With DFT (PBE), we obtain for the (100) facet of ordered GaP0.5As0.5 [C2/m] (19.7 Å film) an ionisation energy of 4.49 eV. Calculations on Li4Cd2SiGeO8 [Pm] with DFT (PBEsol) (remark: doubtful) yield an orientationally averaged effective hole mass (harmonic average) of 2.040 m₀. With DFT (PBEsol), we obtain for the (010) facet of nickel zinc sulfide NiZnS4 [P21/c] (8.6 Å film) a surface energy of 0.34 J/m2. With DFT-LDA, we obtain for the (010) surface of Ni2GeSi [Pmc21] (11.2 Å film) a density of electronic states g(E) within roughly 0.2 eV on either side of the Fermi level of 0.484 states/eV per atom. Calculations on NbMoTe4 [P-6m2] with DFT-LDA yield a density of electronic states g(E) within roughly 0.4 eV on either side of the Fermi level of 0.460 states/eV per atom. Calculations on a neutral Sb vacancy (next to 2 Se and 4 Te) in Sb4Se3Te3 [P-1] (30-atom cell) with PBE+D3(BJ) yield a mean outward NN displacement Δr around the defect of 0.004 Å and a largest displacement of a host atom of 0.363 Å. Calculations on the (110) facet of selenium (Se) [Pbam] (10.9 Å film) with SevenNet-l3i5 (machine-learned potential) yield a surface energy of 0.03 J/m2. When Se (P3121) is measured, the mean surface energy is 0.291 J/m² (sessile drop). With PET-MAD-S 1.6 (machine-learned potential), we obtain for the (11-20) surface of MgCdZn2S4 [P3m1] (7.8 Å film) a surface energy of 0.47 J/m2.